Calculated properties

cuprite copper(I) oxide, H–Cl defect pair (H_i–Cl_O), defect charge -2, C1 point symmetry; PBEsol at r2SCAN's lattice (remark: the structure may be metastable in r2SCAN); length of the shortest H–Cu bond at the defect center: 1.560 Å
gas-phase dissociation V(NtBu)F3⁺ → VF3 + NtBu⁺ (rearranged); ωB97M-V//ωB97X-D3(BJ) (remark: not checked against measurements; the double hybrid and the other functionals disagree; spin-contaminated; the ion is at best metastable); reaction energy for dissociation at 0 K: -0.59 eV
bixbyite indium(III) oxide, Mo–Al defect pair (Mo_In–Al_In), charge +1, spin 1, on the In site with 6 O at a mean 2.18 Å and the In site with 6 O at a mean 2.19 Å, about C1 symmetry, nucleus: Al with 6 O at 1.94 to 2.15 Å, part of the defect, 3.3 Å from the atom with the most spin; HSE06; ²⁷Al quadrupolar coupling constant: 4.93 MHz; η: 0.39; spin density integrated over the atom's Voronoi cell: 0.006 electrons; PAW-sphere s spin population of the atom: 0.003 electrons; p-orbital spin population in the atom's PAW sphere: 0.002 electrons
SrTiO3 (perovskite, 8 f.u. cell, 4 Ba in place of Sr), one quasi-random cell, (111) film clamped to the lattice of SrRuO3, space group Cc, pseudocubic axes a ≤ b ≤ c; PBEsol (remark: not checked against measurements; for one orientation of the dopants; omits the quantum motion that keeps real SrTiO3 non-polar; includes local shifts around the defects); mean polar off-centring of titanium along the a axis: 0.065 Å; mean Ti polar displacement along the b axis: 0.065 Å; average polar shift of Ti in the c direction: 0.069 Å
single-layer MoS2 nanosheet, one impact of a neutral 25 eV Ne atom, at normal incidence, lateral offsets 1.44 Å and 1.89 Å from two S atoms at the top, surface at 0 K; r2SCAN molecular dynamics (remark: one trajectory, not a mean); end-of-run kinetic energy of the non-escaping atoms at t = 433 fs: 10.15 eV; potential energy change at the end of the simulation (433 fs): 9.73 eV; energy extracted by the damping forces emulating the rest of the solid over the whole 433 fs run: 2.09 eV
a-Ga-Zn-O (cation ratio Ga:Zn = 1:1), O atom (of those within 4 Å) whose 1s level changes most at an O vacancy (charge 0); LAK on r2SCAN geometries (remark: such values missed their lab check; a learned potential made the glass; some sites include a lasting rearrangement of the glass); absolute value of C_Q(¹⁷O), averaged over 32 sites: 3.99 MHz; lower end of the range of ¹⁷O C_Q magnitudes across 32 sites: 1.44 MHz; largest absolute ¹⁷O quadrupole coupling constant C_Q among 32 sites: 5.97 MHz; standard deviation (1σ) of the magnitude of the ¹⁷O quadrupolar coupling constant C_Q over 32 sites: 1.35 MHz; average absolute ¹⁷O quadrupole coupling constant C_Q for the 10 sites where O is bonded to 2 Ga and 1 Zn: 4.78 MHz; average absolute ¹⁷O quadrupole coupling constant C_Q for the 6 sites where O is bonded to 2 Ga and 2 Zn: 2.23 MHz
gaseous CoCp(PF3), name: (cyclopentadienyl)(trifluorophosphine)cobalt; B2GP-PLYP-D3(BJ)//ωB97X-D3(BJ) (remark: not checked against measurements; spin-contaminated); AEA: 0.69 eV; vertical detachment energy of the anion: 1.45 eV
clean 2×1-reconstructed Si(001) surface, band of the scissor of GeH2 bonded to two Ge (mixed with the scissor of GeH2 bonded to Ge; one mode per cell) at the reacting site after the step Ge2H6(g) → Ge2H5* + H* (at the two atoms of one dimer (bare Ge and bare Ge)), 2.4 nm² supercell; r2SCAN+rVV10 (remark: the product may have lower forms); relative contribution of the named vibration to the band: 76 %